Simulation summary

double perovskite Ba$_{2}$LuSbO$_{6}$ by r²SCAN (remark: without LO-TO splitting) => highest zone-center phonon frequency 757 cm-1
ordered Sn$_{0.25}$Si$_{0.375}$Ge$_{0.375}$ in Pm by PET-OMAD-S (machine-learned potential) => bulk modulus 63 GPa
NbPtCu in P-6m2 by r2SCAN+SOC => volume 14.8 Å³/atom
ordered Mg$_{2}$Si$_{0.5}$Ge$_{0.5}$O$_{4}$ in P3m1 by r²SCAN => lowest optical phonon at the zone centre (negative if imaginary) 141.8 cm⁻¹, mean electronic relative permittivity 2.841, long-wavelength refractive index (mean over directions) 1.686, birefringence (extraordinary less ordinary index) 0.044
Ta$_{3}$Nb$_{2}$W in Cmmm by r²SCAN => mean distance from Ta to its 8 nearest neighbours 2.839 Å
In2PSb in I-42d by HSE06 => hole mass (harmonic mean over directions) 0.111 m_e
In2Ga5AlN8 in P3m1 by PBEsol (remark: doubtful: two programs disagree under PBEsol) => formation energy -0.49 eV/atom
NBrCl in P-1, +1.6% biaxial strain in the (100) plane by HSE06+D3 => longest distance from Cl to its first shell of neighbours 2.372 Å
Rb$_{5}$AgC$_{2}$O$_{6}$F$_{2}$ in Pm by LDA => mean electron effective mass 0.68 m_e
Pd$_{4}$Ag$_{3}$Au in R-3m by EAM (force field) => elastic Debye temperature 240.0 K
ordered Mg$_{0.5}$Zn$_{0.5}$TlF$_{3}$ in Fm-3m by PBEsol (remark: doubtful) => hole mass (harmonic mean over directions) 1.683 m_e
Nb$_{3}$Cu$_{2}$Al in P4/mmm by PBEsol => volume 15.1 Å³/atom
PbSi$_{2}$Ge$_{3}$ in Imm2, at the lattice parameters of SnSi$_{2}$Ge$_{3}$ by LDA => density of states within about 0.2 eV of the Fermi level 0.065 states/eV per atom
Ag$_{4}$Al in Immm by r²SCAN => density of states within about 0.2 eV of the Fermi level 0.232 states/eV per atom
NiGa$_{2}$S$_{4}$ in C2/m, uniaxially strained by -4.5% along [010] by PBE0 => net magnetic moment 0.00 μB/atom
Ti$_{3}$HfCN$_{3}$ in I4mm by PBEsol (remark: without LO-TO splitting) => highest zone-center phonon frequency 676 cm-1